| Formula | Symmetry | Method | Remark | Formation energy from the elements [eV/atom] |
|---|---|---|---|---|
| VHf3CN3 | No. 107 | DFT (LDA) | doubtful: it includes the strain energy of another functional's geometry | -1.66 |
| Ti3Pt3GeSi2 | P-6 | BLYP | doubtful: it includes the strain energy of another functional's geometry | -0.74 |
| Sc2LaSbO6 | No. 155 | DFT-PBEsol | doubtful: it includes the strain energy of another functional's geometry | -2.88 |
| Sn2Zn3Cu | No. 25 | DFT-PBEsol | - | 0.10 |
| Na5In3O4 | No. 139 | SevenNet-0 (machine-learned potential) | - | -0.99 |
| Ge2Sc2O5 | No. 164 | DFT (LDA) | doubtful: it includes the strain energy of another functional's geometry | -2.40 |
| AlB5P6 | P-6m2 | DFT (LDA) | doubtful: it includes the strain energy of another functional's geometry | 0.38 |
| CsBC7 | No. 38 | DFT-PBEsol | - | -0.13 |